Simulation summary

According to HSE06, neutral antisite Na on the Sb sublattice (Na_Sb) in NaBa3SbO6 (R-3c) (44 atoms per supercell) has a calculated widest gap near the Fermi level of 2.948 eV, a calculated gap between filled and empty levels of 1.412 eV, a net spin moment of the cell of 4 μB and a largest spin moment on one atom of 0.541 μB.

According to WC, a neutral Si interstitial in Sn2Si9C (P3m1) (36-atom cell, from the pure elements) (remark: doubtful: it includes the strain energy of another functional's geometry) has a defect formation energy of 2.05 eV.

At the LDA level, an isolated sheet of Ga2Te5 shows an electron affinity of 4.36 eV.

According to HSEsol, RbNaSe (P4/nmm) has a mean electron mass of 0.25 electron masses.

At the HSE06 level, a B-on-Ga substitution (B_Ga) (site 2 of 4) in InGa4AlP6 (Pmm2) (site fraction 1/8) (remark: doubtful: it includes the strain energy of another functional's geometry) shows a substitution energy of 1.40 eV.

At the r2SCAN level, Sc6Fe3Zn3BC2 (C2/m) shows a mean distance from C to its 2 nearest neighbours of 1.804 Å and a mean distance from B to its 2 nearest neighbours of 1.867 Å.

According to PBEsol, a W-on-Zn substitution (W_Zn) in LiNbO3-type ZnTiO3 (R3c) (site fraction 1/8) has a substitution energy of 1.66 eV.

At the HSE06 level, Ca2AlBiO6(010) (P21/c) (8.4 Å thick) shows a calculated smallest direct gap of 1.964 eV.

At the r2SCAN level, a neutral Ti vacancy in ScTi3 (P63/mmc) (24-atom cell) shows a density of states within about 0.4 eV of the Fermi level of 1.238 states/eV per atom.

According to vdW-DF-cx, Ge substituting for Bi (site 2 of 2) in KNaBi2Ti4O12 (Amm2) (1 in 4) has a net spin moment of the cell of 1 μB and a largest spin moment on one atom of 0.478 μB.

At the PBEsol level, MnPt2Al (P4/mmm) (remark: not the ground state) shows a volume of 14.3 Å³ per atom.

According to BEEF-vdW, WPt2Ni2(001) (C2/m) (8.6 Å thick) has a work function of 5.14 eV.